Simulation summary

Q: What does CCSD(T)//ωB97X-D3(BJ) give for the gas-phase EI fragmentation pathway CF2 + e⁻ → CF + F⁺ + 2e⁻?
A: The thermodynamic threshold energy at 0 K is 22.61 eV.

Task: estimate the ωB97M-V//ωB97X-D3(BJ) result for the gas-phase dipolar dissociation e⁻ + RuCl2(NH2) → RuCl2⁻ + NH2⁺ + e⁻ (remark: not checked against measurements).
Answer: thermodynamic threshold energy at 0 K 10.54 eV

Q: What does ωB97M-V//ωB97X-D3(BJ) give for the loss of neutral Ru from gas-phase Ru(OH)⁺ to give OH⁺ (remark: not checked against measurements; an atom's spin-orbit lowering may be too small)?
A: The D(0 K) is 8.74 eV.

Task: estimate the r2SCAN+rVV10 result for boron-doped zinc blende Al0.75Sc0.25N, 2.08 at.% on the cation sublattice (zero stress, one Al35Sc12BN48 special quasirandom structure (SQS)) (remark: not checked against measurements).
Answer: cell length a 4.474 Å

Q: What does ωB97M-V/SMD//B3LYP-D4 give for Mo–O bond scission in aqueous MoO2(OH)-OMoO2OH, a molecular model of MoO3, by H2O with the aid of NH3 (explicit solvation by 3 extra waters, 1 molar etchant, hydrolytic mechanism) (remark: this method missed its lab check; includes the metal's uptake of water; the metal may hold too few waters; forms with a further bridge, which can be much lower, were left out)?
A: The relative Gibbs energy of the pre-reactive complex (25 °C, separated reactants as zero) is -53.2 kJ mol⁻¹, the Gibbs energy of the transition state relative to the separated reactants (Mo-O breaks and H transfer, 25 °C) is -21.1 kJ/mol and the ΔG(separated reactants → product complex) at 25 °C is -26.4 kJ mol⁻¹.

Q: What does r2SCAN on r2SCAN+rVV10 geometries give for intact adsorbed HfCl4 on clean (100) surface of TiN (0.86 nm⁻² coverage)?
A: The work function after adsorption is 3.64 eV.

Task: estimate the DFT-PBEsol result for randomly distributed B interstitials in tungsten [Im-3m, no. 229] (c = 12.0/100 per lattice site).
Answer: typical nearest-neighbor distance d(B–B) 3.44 Å, typical interatomic distance from boron to the closest tungsten atom 2.02 Å and typical nearest-neighbor distance d(W–W) 2.63 Å

Q: What does HSE06 on r2SCAN geometries give for a Zn atom (bonded to 4 O; 3.67 Å from the defect) at an O vacancy holding one H (charge -1; as H on metal; the missing O was bonded to 2 In and 1 Zn; nearest metals In at 1.6 Å, In at 2.1 Å, In at 2.2 Å, Zn at 2.6 Å and Zn at 3.1 Å) in a-InGaZnO (In:Ga:Zn = 3:1:1) (remark: such values missed their lab check; a learned potential made the glass; it may ionize in a larger cell; metals trap two of the electrons, and in HSE06 such forms are almost never as stable as charge +1)?
A: The C_Q(⁶⁷Zn) is 20.0 MHz.

Task: estimate the r2SCAN-D4//PBE0-D3(BJ) result for the gas-phase reaction WO2HF → WO2 + HF (remark: not checked against measurements; the saddle lies below the separated products; the program warned about an electronic state).
Answer: enthalpy of activation at 298 K (one step) 328.3 kJ mol⁻¹

Q: What does r2SCAN+rVV10 give for AlN with dual cation substitution by Zn (25%) and Ti (25%) in the layered-hexagonal (h-BN-type) phase, layers held planar (zero stress, one Al24Zn12Ti12N48 special quasirandom structure (SQS)) (remark: not checked against measurements)?
A: The cell length a is 3.371 Å and the c lattice parameter is 4.276 Å.

Task: estimate the LDA on r2SCAN geometries result for slip by 1/2[1-10] on the (111) plane in zinc selenide [F-43m, no. 216] (shuffle-set slip, 10×10²⁰ conduction electrons per cubic centimeter) (remark: not checked against measurements).
Answer: unstable SFE with out-of-plane relaxation only 694 mJ/m²

Task: estimate the HSE06-D3(BJ)//r2SCAN+rVV10 result for the reaction O-H* + hexyne → O-(hexyne·H)* (hexyne = 3-hexyne) on a-Ta2O5 with a surface OH coverage of 4.7 per nm² (lateral cell area: 1.27 nm²) (remark: r2SCAN+rVV10 missed its lab check on barriers; a lower path may exist; one patch of a glass that a learned potential made; the saddle may be that of another motion; the slab has a lower form).
Answer: reaction barrier from the adsorbed state 1.66 eV and transition-state energy relative to the separated reactants 0.54 eV